DFT results

Formula & Case & Theory & Remark & Arrhenius-form activation energy for release of the gaseous product from the surface at 250 °C [eV] & log10 of the pre-exponential factor for product desorption in s⁻¹ at 250 °C & log10 of the desorption rate constant of the gaseous product in s⁻¹ at 250 °C \\
\hline
amorphous SiO2 with 4.1 OH per nm² & reaction O-H* + Hf(NEtMe)4 → O-Hf(NEtMe)3* + HNEtMe (with further changes of bonds; Hf(NEtMe)4 = tetrakis(ethylmethylamido)hafnium), 1.45 nm² cell, gas at 10 Pa & transition-state theory on r2SCAN+rVV10 & not checked against measurements; an upper limit; one patch of a glass that a learned potential made; other bonds change too; the slab has a lower form & 1.23 & 18.1 & 6.2 \\